Computed values

formula, case, theory, A_iso(¹³C) [MHz], ¹³C anisotropic hyperfine parameter b (A∥ = a + 2b) [MHz], net spin within the atom's Voronoi cell [electrons], spin-up minus spin-down s occupation in the atom's PAW sphere [electrons], p contribution to the site's PAW-sphere spin magnetisation [electrons]
4H-carborundum, "Sc-B pair (Sc(Si)–B(Si)), 4H polytype, charge -1, spin 1/2, on the hexagonal site of Si and the quasi-cubic site of Si, about Cs symmetry, nucleus: C with 1 B at 1.74 Å and 3 Si at 1.89 Å, 2.71 Å from the atom with the most spin, mean of 2 alike", HSE06, 14.7, 2.86, 0.024, 0.003, 0.014